## melt-quenched amorphous InGaZnO4 (quench rate 270 K/ps), O atom (bonded to 1 In, 1 Ga and 1 Zn; 3.43 Å from the defect) at an O vacancy holding one H (charge -1; as H on metal; the missing O was bonded to 1 In, 1 Ga and 2 Zn; nearest metals Ga at 1.9 Å, Zn at 2.1 Å, In at 2.3 Å, Ga at 2.4 Å and Zn at 2.5 Å)
r2SCAN results
remark: not checked against measurements; a learned potential made the glass; metals trap two of the electrons, and in HSE06 such forms are almost never as stable as charge +1; without the cell's charged background, about 0.2 eV higher per unit of positive charge; with the core hole its sign may differ
initial-state oxygen 1s core-electron binding energy minus its mean value in the film without defects: -0.23 eV
O 1s binding energy shift in the initial-state approximation, relative to the same atom without the defect: 0.02 eV

## amorphous In-Ga-Zn oxide (In:Ga:Zn = 4:2:3), O atom (bonded to 1 In, 1 Ga and 1 Zn; 3.19 Å from the defect) at an O vacancy holding one H (charge +1; as H on metal; the missing O was bonded to 2 In and 1 Zn; nearest metals In at 2.0 Å, Zn at 2.1 Å, In at 2.1 Å, Ga at 3.5 Å and In at 3.5 Å)
r2SCAN results
remark: not checked against measurements; a learned potential made the glass; without the cell's charged background, about 0.2 eV higher per unit of positive charge; with the core hole its sign may differ
initial-state oxygen 1s core-electron binding energy minus its mean value in the film without defects: -0.12 eV
O 1s binding energy shift in the initial-state approximation, relative to the same atom without the defect: 0.13 eV

## a-InGaZnO (In:Ga:Zn = 2:3:1), O atom (bonded to 1 In and 2 Ga; 1.86 Å from the defect) at interstitial H (charge +1; as a hydroxyl; nearest metals Ga at 2.6 Å, In at 2.6 Å, Ga at 2.7 Å, In at 2.8 Å and In at 3.0 Å)
r2SCAN results
remark: not checked against measurements; a learned potential made the glass; without the cell's charged background, about 0.2 eV higher per unit of positive charge; with the core hole its sign may differ
initial-state oxygen 1s core-electron binding energy minus its mean value in the film without defects: 0.37 eV
O 1s binding energy shift in the initial-state approximation, relative to the same atom without the defect: 0.09 eV

## amorphous In-Ga-Zn oxide (In:Ga:Zn = 5:1:3), O atom (bonded to 3 In and 1 Zn; 3.40 Å from the defect) at interstitial H (charge -1; as H on metal; nearest metals In at 1.9 Å, In at 1.9 Å, In at 2.5 Å, In at 2.8 Å and Zn at 3.3 Å)
r2SCAN results
remark: not checked against measurements; a learned potential made the glass; usually not the lowest form at this charge; without the cell's charged background, about 0.2 eV higher per unit of positive charge; with the core hole its sign may differ
initial-state oxygen 1s core-electron binding energy minus its mean value in the film without defects: -0.20 eV
O 1s binding energy shift in the initial-state approximation, relative to the same atom without the defect: -0.05 eV